compound; space group; system; method; remark; substitutional energy [eV]
monoclinic Sc4SbS2; No. 11; selenium atom occupying a sulfur lattice site (SeS), substituted fraction x = 1/8; GAM; doubtful: it includes the strain energy of another functional's geometry; 0.87
orthorhombic Cu2AgPS4; No. 31; cadmium atom occupying a silver lattice site (CdAg), substituted fraction x = 1/4; r²SCAN+SOC; doubtful: it includes the strain energy of another functional's geometry; 0.61
monoclinic Al2Ga3As3Sb2; No. 8; selenium atom occupying an arsenic lattice site (SeAs) (next to 1 Al and 3 Ga), substituted fraction x = 1/9; HSE06; doubtful: it includes the strain energy of another functional's geometry; 0.73
chalcopyrite AlAgS2; No. 122; cadmium atom occupying a silver lattice site (CdAg), substituted fraction x = 1/8; r²SCAN+SOC; doubtful: it includes the strain energy of another functional's geometry; 1.08